DFT results

Q: What does rev-vdW-DF2 give for an adlayer of AlF on Ru(0001) (1.02 nm² cell) (remark: lies above a mixture of thinner and denser layers in rev-vdW-DF2)?
A: The work function Φ at 3.9 nm⁻² is 4.79 eV, the average net Bader charge on each adsorbate at 3.9 nm^-2 is 1.01 e, the work function Φ at 5.9 nm⁻² is 5.45 eV, the average net Bader charge on each adsorbate at 5.9 nm^-2 is 0.98 e, the work function Φ at 9.8 nm⁻² is 4.65 eV and the average net Bader charge on each adsorbate at 9.8 nm^-2 is 0.94 e.

Task: estimate the HSE06-D3(BJ)//r²SCAN+rVV10 result for the reaction SiH2Cl2(g) → SiH2Cl* + Cl* (dissociative adsorption) at two neighbouring top atoms (bare Si and bare Si) on 4H-SiC(0001) with H on all other sites (slab model with a 0.98 nm² lateral cell) (remark: not checked against measurements; its electronic state is in doubt).
Answer: energy of adsorption before reaction, with negative values for bound states -0.45 eV and energy change on going from the separated reactants to the product -3.48 eV

Task: estimate the r²SCAN result for Zr impurity at the coincidence-matched Cu(111)/Ta(110) (bcc) heterointerface (in place of copper at 3.1 Å from the interface, solute coverage of one atom per 0.78 nm², 14 surface cells matched to 10, twisted by 10.2°, tantalum under 3.1% and -2.7% strain) (remark: not checked against measurements; an idealized interface, with no sites tried inside the Ta).
Answer: segregation energy relative to a substitutional site in bulk Cu (negative = favorable segregation) -0.43 eV

Q: What does ωB97M-V/SMD//B3LYP-D4 with no outer waters give for [Pb(NH3)4(H2O)]^2+ + NH3 <=> [Pb(NH3)5]^2+ + H2O (aqueous) (remark: this method missed its lab check; the method's mean absolute error on like measurements is 8.1 log units)?
A: The log10 K_assoc at T = 25 °C is -0.2 and the standard free energy of reaction (ΔG°_r, 25 °C) is 1.2 kJ mol⁻¹.

Q: What does r²SCAN give for (Mg, Ta) co-doped monoclinic HfO2 (P21/c) with 6.25% Mg and 12.5% Ta on the cation sites (0 GPa, Hf26Ta4Mg2O64 quasirandom supercell, single configuration)?
A: The mean strain-clamped static permittivity, electronic plus ionic is 18.5, the smallest eigenvalue of the static εr tensor at zero strain change is 15.2, the intermediate principal static dielectric constant at constant strain is 19.1 and the maximum principal value of the clamped static dielectric tensor (constant strain) is 21.1.

Task: estimate the harmonic transition-state theory on RPBE//rev-vdW-DF2 result for loss of a C atom from CH3C* to the Cu(111) surface, leaving CH3* + C*.
Answer: log10 k_fwd (s⁻¹) at 200 °C -13.5, log10 k_fwd (s⁻¹) at 300 °C -8.9, log10 k_fwd (s⁻¹) at 400 °C -5.6 and log10 kb (s⁻¹ per site, unit coverages) at 300 °C 9.3

Q: What does rev-vdW-DF2 give for HCOOH adsorbed on the Ir(111) surface (remark: this method missed its lab check on binding energies)?
A: The harmonic Gibbs free energy of adsorption at 10 Pa and 200 °C is 0.48 eV, the harmonic Gibbs free energy of adsorption at 10 Pa and 300 °C is 0.73 eV and the harmonic Gibbs free energy of adsorption at 10 Pa and 400 °C is 0.97 eV.

Q: What does scalar-relativistic LDA give for an isolated neutral Kr–Rb atom pair (lowest state found, head-on (180° c.m. scattering), c.m. energies) (remark: not checked against measurements)?
A: The r_min at 1 eV is 2.542 Å, the r_min at 3 eV is 2.247 Å, the r_min at 10 eV is 1.893 Å, the r_min at 30 eV is 1.550 Å, the r_min at 100 eV is 1.175 Å and the r_min at 300 eV is 0.881 Å.

Q: What does r²SCAN give for the C-vacancy pair (C_{Al}–V_{Al}) in α-Al2O3 (R-3c, #167) (charge -3, C3 symmetry, local vibrational mode: the 2nd highest of 2) (remark: its lab check passed, but had no case like this)?
A: The harmonic isotopic shift Δν relative to ¹²C on ¹³C labeling of the defect's C atom is -5.9 cm-1.

Q: What does r²SCAN-D4//ωB97X-D3(BJ) give for the gas-phase dissociative ionization e⁻ + Hf(NH2)(NMe2) → Hf(NH2)⁺ + NMe2 + 2 e⁻ (remark: not checked against measurements)?
A: The 0 K thermochemical limit for the reaction is 9.88 eV.

Task: estimate the scalar-relativistic r²SCAN result for an isolated pair of neutral B and Br atoms (lowest electronic state found, positive if the Br end is positive).
Answer: dipole moment μ at an interatomic distance of 0.4 Å -1.28 D, dipole moment μ at an interatomic distance of 0.45 Å -0.98 D, dipole moment μ at an interatomic distance of 0.5 Å -0.94 D, dipole moment μ at an interatomic distance of 0.6 Å -0.70 D, dipole moment μ at an interatomic distance of 0.7 Å -0.25 D and dipole moment μ at an interatomic distance of 0.8 Å 3.25 D

Task: estimate the ωB97M-V//ωB97X-D3(BJ) result for the dissociative (e,2e) reaction of gas-phase SCl2 leading to neutral SCl and the Cl⁺ ion (remark: not checked against measurements).
Answer: 0 K thermochemical limit for the reaction 15.61 eV

Task: estimate the r²SCAN result for InAs (F-43m, #216) (tensile loading in the [100] direction, uniaxial stress state).
Answer: volume strain εV in tension at ε = 30% 12.2 %, volume strain εV in tension at ε = 32.5% 12.6 %, volume strain εV in tension at ε = 35% 12.9 % and volume strain εV in tension at ε = 37.5% 11.1 %

Task: estimate the HISS result for an N vacancy with added 2 H near the interface of Si3N4 on Si(001) (0.1 Å from interface 1 on the Si side) (remark: one site in one model; not checked against measurements).
Answer: E(products) − E(reactants) for passivation by atom exchange with molecular H2, with εF at silicon midgap -1.87 eV

Q: What does LAK on r²SCAN geometries give for a Ga atom (bonded to 4 O; 3.84 Å from the defect) at interstitial H (charge -1; as H on metal; nearest metals In at 1.9 Å, In at 2.1 Å, Ga at 3.1 Å, Ga at 3.1 Å and Zn at 3.4 Å) in low-density a-InGaZnO4 (ρ = 5.24 g/cm³) (remark: such values missed their lab check; a learned potential made the glass; usually not the lowest form at this charge)?
A: The ⁷¹Ga quadrupole coupling C_Q (eQV_zz/h) is 15.4 MHz.

Task: estimate the GGA-PBEsol result for anatase TiO2 co-doped with 2 V on Ti and 2 N on O sites per 8 formula units (space group P21, fully optimized lattice, most stable atomic arrangement found, axes referred to ideal anatase with a ≤ b) (remark: the same calculation in PBEsol on the r2SCAN+rVV10 structure missed its lab check).
Answer: optical dielectric constant along the a axis 7.46, relative permittivity at optical frequencies for E ∥ b 7.46 and optical permittivity ε∞ along c 6.88